Calculated properties

LaAg2 (I4/mmm, No. 139) by PET-OMAD-S (machine-learned potential) → C11 65.32 GPa, C12 69.35 GPa, C13 62.66 GPa, C33 103.7 GPa, C44 30.16 GPa
InFBrI (R3m) by rVV10 (remark: doubtful: the cell is unstable against strain in DFT) → C11 37.94 GPa, C12 79.25 GPa, C13 13.95 GPa, C33 34.36 GPa, C44 3.61 GPa
Ni2AuGa (Fm-3m, No. 225) by BEEF-vdW (remark: doubtful: the cell is unstable against strain in DFT) → C11 136.4 GPa, C12 150.8 GPa, C44 30.88 GPa
Ti3Cu (I4/mmm, No. 139) by DFT (PBEsol) (remark: doubtful: the cell is unstable against strain in DFT) → C11 120.5 GPa, C12 164.1 GPa, C13 97.53 GPa, C33 181.2 GPa, C44 50.69 GPa